Simulation summary

Within r2SCAN, BiCdSSe [R3m, rhombohedral] (remark: doubtful) is found to have an avg. Fermi velocity v$_F$ of 6.061 10⁵ m/s.

Within TPSS, L10 AuCu [P4/mmm] (remark: doubtful) is found to have an avg. Fermi velocity v$_F$ of 9.435 10⁵ m/s.

FePdS$_2$ [P$\bar{6}$m2, hexagonal] (at 8 GPa) was studied in PBEsol (remark: doubtful), where its avg. Fermi velocity v$_F$ equals 2.699 10⁵ m/s, its spin polarisation in the vicinity of the Fermi level equals -17.32 %, its maximum local spin moment equals 0.493 Bohr magnetons, its magnetocrystalline anisotropy K per atom (K > 0 for an easy axis) equals 0.011 meV/atom, its magneto-crystalline anisotropy energy (MAE) per volume (positive values favour an easy axis) equals 0.122 MJ/m³ and its orbital part of the moment on the most strongly magnetic element equals 0.023 Bohr magnetons.

3R-NbS2 [R3m] (+2% uniaxial strain along [11-20]) was studied in TASK, where its avg. Fermi velocity v$_F$ equals 2.230 10⁵ m/s.

Within LDA (VWN), NbS [P63/mmc] (started as wurtzite) is found to have an avg. Fermi velocity v$_F$ of 3.610 10⁵ m/s.

L12 Au$_3$Cu was studied in r2SCAN, where its avg. Fermi velocity v$_F$ equals 8.979 10⁵ m/s, its Hill-averaged shear modulus G$_H$ equals 28.83 GPa, its isotropic Young's modulus in the Voigt–Reuss–Hill (VRH) scheme equals 81.45 GPa, its elastic constant C$_{11}$ equals 179.9 GPa, its elastic constant C$_{12}$ equals 142.8 GPa and its elastic constant C$_{44}$ equals 38.74 GPa.

Li$_3$Mg [Pm$\bar{3}$m, cubic] (lattice fixed to that of MgGa$_3$) was studied in LDA (remark: doubtful), where its avg. Fermi velocity v$_F$ equals 7.576 10⁵ m/s.

Within TPSS, L12 Pt$_3$Ti [Pm$\bar{3}$m, cubic] (-0.5% uniaxial deformation along [001]) is found to have an avg. Fermi velocity v$_F$ of 2.392 10⁵ m/s, an E$_{strained}$ − E$_{unstrained}$ of 0.300 meV/atom and a uniaxial stress (tension positive) of -1.105 GPa.

Au$_3$Mo [R$\bar{3}$m, rhombohedral] was studied in LDA, where its avg. Fermi velocity v$_F$ equals 5.145 10⁵ m/s.

Within PBEsol, CuTaW$_2$ [Fm$\bar{3}$m, cubic] is found to have an avg. Fermi velocity v$_F$ of 2.472 10⁵ m/s, an elastic constant C$_{11}$ of 231.7 GPa, an elastic constant C$_{12}$ of 246.6 GPa and an elastic constant C$_{44}$ of 103.5 GPa.

Within r2SCAN+SOC, BaLa2Ir [R-3m] (+1% biaxial strain in the (0001) plane) (remark: doubtful) is found to have an avg. Fermi velocity v$_F$ of 2.909 10⁵ m/s.

Ag$_3$Co [Pm$\bar{3}$m, cubic] was studied in MN15-L (remark: doubtful), where its avg. Fermi velocity v$_F$ equals 6.537 10⁵ m/s and its spin polarisation in the vicinity of the Fermi level equals -33.35 %.

B19 PtV [Pmma, orthorhombic] (+3.6% uniaxial deformation along [100]) was studied in r2SCAN, where its avg. Fermi velocity v$_F$ equals 3.123 10⁵ m/s and its uniaxial stress (tension positive) equals 11.77 GPa.

ordered Mg$_{0.5}$Zn$_{0.5}$Ag [P4/mmm, tetragonal] was studied in HISS (remark: doubtful), where its avg. Fermi velocity v$_F$ equals 12.99 10⁵ m/s.

Within LDA, Ni$_3$Ru [Pm$\bar{3}$m, cubic] (remark: doubtful) is found to have an avg. Fermi velocity v$_F$ of 2.543 10⁵ m/s.

Within r2SCAN+rVV10, D022-type trinickel aluminide is found to have an avg. Fermi velocity v$_F$ of 1.810 10⁵ m/s.

Within HSE06, ZrPo [P63/mmc] (remark: doubtful) is found to have an avg. Fermi velocity v$_F$ of 4.121 10⁵ m/s.

InRu$_2$Ta [Fm$\bar{3}$m, cubic] was studied in PBEsol, where its avg. Fermi velocity v$_F$ equals 2.765 10⁵ m/s.

Within r2SCAN, CsCl-type CoGa (+2.4% uniaxial deformation along [001]) is found to have an avg. Fermi velocity v$_F$ of 2.847 10⁵ m/s, an E$_{strained}$ − E$_{unstrained}$ of 2.713 meV/atom and a uniaxial stress (tension positive) of 2.256 GPa.

Cd$_2$Mn [P4/mmm, tetragonal] (lattice fixed to that of MnAl$_2$) was studied in PBEsol (remark: doubtful), where its avg. Fermi velocity v$_F$ equals 3.571 10⁵ m/s.

Within WC, rhombohedral AuVTe2 [R-3m, No. 166] (at 15 GPa) (remark: doubtful) is found to have an avg. Fermi velocity v$_F$ of 2.907 10⁵ m/s.

Ti [P6/mmm] (+0.5% uniaxial strain along [0001]) was studied in WC, where its avg. Fermi velocity v$_F$ equals 2.199 10⁵ m/s.

Within r2SCAN+rVV10, thorium monosulfide (ThS) [Fm$\bar{3}$m, cubic] (remark: doubtful) is found to have an avg. Fermi velocity v$_F$ of 5.410 10⁵ m/s.

hexagonal close-packed platinum was studied in r2SCAN+rVV10 (remark: doubtful), where its avg. Fermi velocity v$_F$ equals 3.883 10⁵ m/s.